According to r2SCAN+rVV10, a-HfO2–Lu2O3–Al2O3 (84.4 mol% HfO2, 9.2 mol% Lu2O3, 6.4 mol% Al2O3) (remark: a learned potential made the glass) has a harmonic heat capacity at 500 K of 0.334 J g⁻¹ K⁻¹ and a harmonic heat capacity at 600 K of 0.345 J g⁻¹ K⁻¹.

According to r2SCAN+rVV10, amorphous Hf90Lu10 oxynitride with 50% N (remark: a learned potential made the glass) has a harmonic heat capacity at 100 K of 0.108 J g⁻¹ K⁻¹, a harmonic heat capacity at 150 K of 0.155 J g⁻¹ K⁻¹, a harmonic heat capacity at 200 K of 0.192 J g⁻¹ K⁻¹, a harmonic heat capacity at 250 K of 0.221 J g⁻¹ K⁻¹, a harmonic heat capacity at 300 K of 0.241 J g⁻¹ K⁻¹ and a harmonic heat capacity at 400 K of 0.268 J g⁻¹ K⁻¹.

At the r2SCAN+rVV10 level, amorphous Si63La37 oxynitride with 22% N (remark: a learned potential made the glass) shows a harmonic heat capacity at 500 K of 0.577 J g⁻¹ K⁻¹ and a harmonic heat capacity at 600 K of 0.607 J g⁻¹ K⁻¹.

According to r2SCAN+rVV10, a-SiO2–La2O3 (79.5 mol% SiO2, 20.5 mol% La2O3) (remark: a learned potential made the glass) has a harmonic heat capacity at 100 K of 0.209 J g⁻¹ K⁻¹, a harmonic heat capacity at 150 K of 0.306 J g⁻¹ K⁻¹, a harmonic heat capacity at 200 K of 0.382 J g⁻¹ K⁻¹, a harmonic heat capacity at 250 K of 0.443 J g⁻¹ K⁻¹, a harmonic heat capacity at 300 K of 0.493 J g⁻¹ K⁻¹ and a harmonic heat capacity at 400 K of 0.565 J g⁻¹ K⁻¹.

According to r2SCAN, Fe39Co31Ta10B20 metallic glass (at.%) (remark: a learned potential made the glass) has a harmonic heat capacity at 100 K of 0.190 J g⁻¹ K⁻¹, a harmonic heat capacity at 150 K of 0.265 J g⁻¹ K⁻¹, a harmonic heat capacity at 200 K of 0.309 J g⁻¹ K⁻¹, a harmonic heat capacity at 250 K of 0.338 J g⁻¹ K⁻¹, a harmonic heat capacity at 300 K of 0.356 J g⁻¹ K⁻¹ and a harmonic heat capacity at 400 K of 0.378 J g⁻¹ K⁻¹.

At the r2SCAN+rVV10 level, a-Y2O3–Al2O3–HfO2 (63.7 mol% Y2O3, 13.3 mol% Al2O3, 23 mol% HfO2) (remark: a learned potential made the glass) shows a harmonic heat capacity at 100 K of 0.176 J g⁻¹ K⁻¹, a harmonic heat capacity at 150 K of 0.270 J g⁻¹ K⁻¹, a harmonic heat capacity at 200 K of 0.341 J g⁻¹ K⁻¹, a harmonic heat capacity at 250 K of 0.392 J g⁻¹ K⁻¹, a harmonic heat capacity at 300 K of 0.428 J g⁻¹ K⁻¹ and a harmonic heat capacity at 400 K of 0.473 J g⁻¹ K⁻¹.

At the r2SCAN+rVV10 level, amorphous Ga32Sn30Zn21Zr17 oxide (remark: a learned potential made the glass) shows a harmonic heat capacity at 500 K of 0.518 J g⁻¹ K⁻¹ and a harmonic heat capacity at 600 K of 0.535 J g⁻¹ K⁻¹.

According to r2SCAN+rVV10, a-SiO2–B2O3–ZrO2 (69.3 mol% SiO2, 11.7 mol% B2O3, 19 mol% ZrO2) (remark: a learned potential made the glass) has a harmonic heat capacity at 100 K of 0.249 J g⁻¹ K⁻¹, a harmonic heat capacity at 150 K of 0.382 J g⁻¹ K⁻¹, a harmonic heat capacity at 200 K of 0.493 J g⁻¹ K⁻¹, a harmonic heat capacity at 250 K of 0.586 J g⁻¹ K⁻¹, a harmonic heat capacity at 300 K of 0.664 J g⁻¹ K⁻¹ and a harmonic heat capacity at 400 K of 0.783 J g⁻¹ K⁻¹.

At the r2SCAN level, amorphous Fe76B16Co8 (remark: a learned potential made the glass) shows a harmonic heat capacity at 500 K of 0.483 J g⁻¹ K⁻¹ and a harmonic heat capacity at 600 K of 0.491 J g⁻¹ K⁻¹.

According to r2SCAN+rVV10, a-Al0.69Si0.31O0.97N0.46 (remark: a learned potential made the glass) has a harmonic heat capacity at 500 K of 0.996 J g⁻¹ K⁻¹ and a harmonic heat capacity at 600 K of 1.06 J g⁻¹ K⁻¹.

According to r2SCAN+rVV10, a-Ta2O5–Al2O3–ZrO2 (43.2 mol% Ta2O5, 26.3 mol% Al2O3, 30.5 mol% ZrO2) (remark: a learned potential made the glass) has a harmonic heat capacity at 500 K of 0.445 J g⁻¹ K⁻¹ and a harmonic heat capacity at 600 K of 0.464 J g⁻¹ K⁻¹.

According to r2SCAN, Fe57Nb13Co10B20 metallic glass (at.%) (remark: a learned potential made the glass) has a harmonic heat capacity at 100 K of 0.219 J g⁻¹ K⁻¹, a harmonic heat capacity at 150 K of 0.307 J g⁻¹ K⁻¹, a harmonic heat capacity at 200 K of 0.359 J g⁻¹ K⁻¹, a harmonic heat capacity at 250 K of 0.391 J g⁻¹ K⁻¹, a harmonic heat capacity at 300 K of 0.412 J g⁻¹ K⁻¹ and a harmonic heat capacity at 400 K of 0.437 J g⁻¹ K⁻¹.

According to r2SCAN+rVV10, a-Ag13Ge16Te42Se29 (at.%) (remark: a learned potential made the glass) has a harmonic heat capacity at 500 K of 0.241 J g⁻¹ K⁻¹ and a harmonic heat capacity at 600 K of 0.242 J g⁻¹ K⁻¹.

According to r2SCAN+rVV10, a-SiO2–TiO2–Al2O3 (82.3 mol% SiO2, 13.5 mol% TiO2, 4.2 mol% Al2O3) (remark: a learned potential made the glass) has a harmonic heat capacity at 100 K of 0.265 J g⁻¹ K⁻¹, a harmonic heat capacity at 150 K of 0.413 J g⁻¹ K⁻¹, a harmonic heat capacity at 200 K of 0.536 J g⁻¹ K⁻¹, a harmonic heat capacity at 250 K of 0.640 J g⁻¹ K⁻¹, a harmonic heat capacity at 300 K of 0.726 J g⁻¹ K⁻¹ and a harmonic heat capacity at 400 K of 0.857 J g⁻¹ K⁻¹.

At the r2SCAN+rVV10 level, a-Al2O3–MgO (75.4 mol% Al2O3, 24.6 mol% MgO) (remark: a learned potential made the glass) shows a harmonic heat capacity at 100 K of 0.228 J g⁻¹ K⁻¹, a harmonic heat capacity at 150 K of 0.406 J g⁻¹ K⁻¹, a harmonic heat capacity at 200 K of 0.564 J g⁻¹ K⁻¹, a harmonic heat capacity at 250 K of 0.694 J g⁻¹ K⁻¹, a harmonic heat capacity at 300 K of 0.797 J g⁻¹ K⁻¹ and a harmonic heat capacity at 400 K of 0.938 J g⁻¹ K⁻¹.

According to r2SCAN+rVV10, a-SiO2–SrO–Al2O3 (55.1 mol% SiO2, 36.8 mol% SrO, 8.1 mol% Al2O3) (remark: a learned potential made the glass) has a harmonic heat capacity at 500 K of 0.728 J g⁻¹ K⁻¹ and a harmonic heat capacity at 600 K of 0.765 J g⁻¹ K⁻¹.

According to r2SCAN+rVV10, a-Si0.77B0.23O0.75N0.75 (remark: a learned potential made the glass) has a harmonic heat capacity at 500 K of 1.01 J g⁻¹ K⁻¹ and a harmonic heat capacity at 600 K of 1.09 J g⁻¹ K⁻¹.

At the r2SCAN+rVV10 level, a-In19Sn11Se70 (at.%) (remark: a learned potential made the glass) shows a harmonic heat capacity at 100 K of 0.206 J g⁻¹ K⁻¹, a harmonic heat capacity at 150 K of 0.239 J g⁻¹ K⁻¹, a harmonic heat capacity at 200 K of 0.254 J g⁻¹ K⁻¹, a harmonic heat capacity at 250 K of 0.262 J g⁻¹ K⁻¹, a harmonic heat capacity at 300 K of 0.266 J g⁻¹ K⁻¹ and a harmonic heat capacity at 400 K of 0.271 J g⁻¹ K⁻¹.

According to r2SCAN, Fe54Co20B9P17 metallic glass (at.%) (remark: a learned potential made the glass) has a harmonic heat capacity at 500 K of 0.493 J g⁻¹ K⁻¹ and a harmonic heat capacity at 600 K of 0.500 J g⁻¹ K⁻¹.

At the r2SCAN+rVV10 level, a-Al2O3–Ta2O5 (51 mol% Al2O3, 49 mol% Ta2O5) (remark: a learned potential made the glass) shows a harmonic heat capacity at 500 K of 0.475 J g⁻¹ K⁻¹ and a harmonic heat capacity at 600 K of 0.497 J g⁻¹ K⁻¹.

At the r2SCAN+rVV10 level, a-SiO1.48N0.35 (remark: a learned potential made the glass) shows a harmonic heat capacity at 500 K of 0.967 J g⁻¹ K⁻¹ and a harmonic heat capacity at 600 K of 1.03 J g⁻¹ K⁻¹.

At the r2SCAN+rVV10 level, a-SiO2-ZrO2 (molar ratio 80:20) (remark: a learned potential made the glass; the cells have voids) shows a harmonic heat capacity at 500 K of 0.823 J g⁻¹ K⁻¹ and a harmonic heat capacity at 600 K of 0.873 J g⁻¹ K⁻¹.

According to r2SCAN+rVV10, a-Ga2O3–SnO2–ZnO (24.2 mol% Ga2O3, 42.2 mol% SnO2, 33.5 mol% ZnO) (remark: a learned potential made the glass) has a harmonic heat capacity at 500 K of 0.515 J g⁻¹ K⁻¹ and a harmonic heat capacity at 600 K of 0.532 J g⁻¹ K⁻¹.

At the r2SCAN+rVV10 level, amorphous In65Ge22Zn13 oxide (remark: a learned potential made the glass) shows a harmonic heat capacity at 100 K of 0.179 J g⁻¹ K⁻¹, a harmonic heat capacity at 150 K of 0.259 J g⁻¹ K⁻¹, a harmonic heat capacity at 200 K of 0.319 J g⁻¹ K⁻¹, a harmonic heat capacity at 250 K of 0.364 J g⁻¹ K⁻¹, a harmonic heat capacity at 300 K of 0.396 J g⁻¹ K⁻¹ and a harmonic heat capacity at 400 K of 0.438 J g⁻¹ K⁻¹.

According to r2SCAN+rVV10, amorphous Al76Hf13Zr11 oxynitride with 37% N (remark: a learned potential made the glass) has a harmonic heat capacity at 100 K of 0.165 J g⁻¹ K⁻¹, a harmonic heat capacity at 150 K of 0.279 J g⁻¹ K⁻¹, a harmonic heat capacity at 200 K of 0.380 J g⁻¹ K⁻¹, a harmonic heat capacity at 250 K of 0.462 J g⁻¹ K⁻¹, a harmonic heat capacity at 300 K of 0.527 J g⁻¹ K⁻¹ and a harmonic heat capacity at 400 K of 0.615 J g⁻¹ K⁻¹.

At the r2SCAN+rVV10 level, a-Al2O3–HfO2–SrO (62.6 mol% Al2O3, 27.6 mol% HfO2, 9.8 mol% SrO) (remark: a learned potential made the glass) shows a harmonic heat capacity at 500 K of 0.664 J g⁻¹ K⁻¹ and a harmonic heat capacity at 600 K of 0.696 J g⁻¹ K⁻¹.

According to r2SCAN+rVV10, amorphous Si66Al34 oxynitride with 45% N (remark: a learned potential made the glass) has a harmonic heat capacity at 100 K of 0.204 J g⁻¹ K⁻¹, a harmonic heat capacity at 150 K of 0.363 J g⁻¹ K⁻¹, a harmonic heat capacity at 200 K of 0.505 J g⁻¹ K⁻¹, a harmonic heat capacity at 250 K of 0.627 J g⁻¹ K⁻¹, a harmonic heat capacity at 300 K of 0.729 J g⁻¹ K⁻¹ and a harmonic heat capacity at 400 K of 0.879 J g⁻¹ K⁻¹.

According to r2SCAN+rVV10, amorphous Ti22Te78 oxide (remark: a learned potential made the glass) has a harmonic heat capacity at 100 K of 0.190 J g⁻¹ K⁻¹, a harmonic heat capacity at 150 K of 0.270 J g⁻¹ K⁻¹, a harmonic heat capacity at 200 K of 0.330 J g⁻¹ K⁻¹, a harmonic heat capacity at 250 K of 0.375 J g⁻¹ K⁻¹, a harmonic heat capacity at 300 K of 0.407 J g⁻¹ K⁻¹ and a harmonic heat capacity at 400 K of 0.449 J g⁻¹ K⁻¹.

According to r2SCAN+rVV10, a-Si0.52Al0.29Zr0.1B0.09O1.41N0.27 (remark: a learned potential made the glass) has a harmonic heat capacity at 100 K of 0.229 J g⁻¹ K⁻¹, a harmonic heat capacity at 150 K of 0.374 J g⁻¹ K⁻¹, a harmonic heat capacity at 200 K of 0.499 J g⁻¹ K⁻¹, a harmonic heat capacity at 250 K of 0.604 J g⁻¹ K⁻¹, a harmonic heat capacity at 300 K of 0.690 J g⁻¹ K⁻¹ and a harmonic heat capacity at 400 K of 0.817 J g⁻¹ K⁻¹.

At the r2SCAN level, Fe67Hf13Co10B10 metallic glass (at.%) (remark: a learned potential made the glass) shows a harmonic heat capacity at 100 K of 0.194 J g⁻¹ K⁻¹, a harmonic heat capacity at 150 K of 0.260 J g⁻¹ K⁻¹, a harmonic heat capacity at 200 K of 0.297 J g⁻¹ K⁻¹, a harmonic heat capacity at 250 K of 0.318 J g⁻¹ K⁻¹, a harmonic heat capacity at 300 K of 0.331 J g⁻¹ K⁻¹ and a harmonic heat capacity at 400 K of 0.346 J g⁻¹ K⁻¹.

At the r2SCAN level, Ni50W22B28 metallic glass (at.%) (remark: a learned potential made the glass) shows a harmonic heat capacity at 500 K of 0.320 J g⁻¹ K⁻¹ and a harmonic heat capacity at 600 K of 0.326 J g⁻¹ K⁻¹.

At the r2SCAN level, Ti56Co44 metallic glass (at.%) (remark: a learned potential made the glass) shows a harmonic heat capacity at 100 K of 0.272 J g⁻¹ K⁻¹, a harmonic heat capacity at 150 K of 0.360 J g⁻¹ K⁻¹, a harmonic heat capacity at 200 K of 0.403 J g⁻¹ K⁻¹, a harmonic heat capacity at 250 K of 0.426 J g⁻¹ K⁻¹, a harmonic heat capacity at 300 K of 0.440 J g⁻¹ K⁻¹ and a harmonic heat capacity at 400 K of 0.454 J g⁻¹ K⁻¹.